Simulation summary

Formula, Space group, System, Functional, Remark, Result
MoC, "P-6m2, no. 187", Si interstitial, DFT-r2SCAN, not checked against measurements, E_sol(Si) vs. bulk Si 4.50 eV
"bare tetragonal SrTiO3(001), SrO-ended", -, "ordered monolayer of the thiol C18H38S (R-SH → RS* + H*, R = octadecyl, H* on a surface anion)", rev-vdW-DF2, "not checked against measurements; a small difference, which magnifies errors; at one density or more, protons moved, so the layer isn't quite the equation's product", "reaction energy ΔEr per molecule inserted into the monolayer (from 3.30 to 4.95 molecules/nm², negative if downhill) -2.2 eV"
CH3 on Me-amd-precovered Al/Sc-terminated Al3Sc(111) (2.5 Me-amd/nm²), -, "2.03 nm² cell, Me-amd: N,N'-dimethylacetamidinate", r²SCAN+rVV10//rev-vdW-DF2, the same calculation in rev-vdW-DF2 missed its lab check on clean surfaces; the clean surface's cell may differ in width, ΔE_ads relative to the clean surface (positive = weaker adsorption) 0.22 eV
the reaction MoO2Br2* → MoOBr2* + O* on Mo(321) precovered with 10.8 H per nm², -, 1.11 nm² cell, harmonic transition-state theory on RPBE//rev-vdW-DF2, "may be too fast, as any rise to the separated fragments isn't counted; further bonds break past the saddle", "log10(reaction probability per collision from the gas) at 300 °C, site blocking by the layer ignored 0.0"
O-vacancy defect near the interface of an amorphous La2O3 film on amorphous HfO2, -, "0.5 Å into the amorphous La2O3 from interface 1, total charge 0, reaction: the O vacancy + H2 → 2 H on its cations", RPBE, "one path at one site in one model; the start was held apart, and is no minimum; the H2 is bound to the site; not checked against measurements", EFS − EIS -2.25 eV
Ni2Al3, "P-3m1, no. 164", "W diffusion by exchange with a vacancy, on the Al sublattice, in a pair with one Al vacancy", PBEsol on r²SCAN geometries, not checked against measurements, "Eb(solute–vacancy), with Eb > 0 for attraction 0.13 eV"
hexagonal GaN, -, "Re on the Ga site, charge +3, spin 1/2, about Cs symmetry, nucleus: Re with 4 N at 1.86 to 1.88 Å, part of the defect and with the most spin", r²SCAN on HSE06 geometries, "transition-metal guests' couplings missed their lab check; the orbital term is left out, and may be large", anisotropic ¹⁸⁷Re hyperfine constant b (A∥ = a + 2b) -170 MHz
m-ZrO2, -, "complex formed by an O interstitial and Cl on the O site, charge +1, at a 3-fold site of O, C1 symmetry, local vibrational mode: the only one, mainly a stretch of O-O", PBEsol at r²SCAN's lattice, "its lab check passed, but had no case like this", harmonic vibrational frequency 881 cm-1